Simulation summary

When the (110) face of MgScPtAu (F4̄3m, #216) (slab thickness = 11.5 Å) is calculated with HSE06, the density of states within about 0.2 eV of the Fermi level is 0.502 states/eV per atom. When the Laᵢ⁰ defect in La₃GeSe₂ (Immm, #71) (calculated in a cell of 30 atoms) is calculated with r²SCAN, the density of states within about 0.4 eV of the Fermi level is 0.457 states/eV per atom.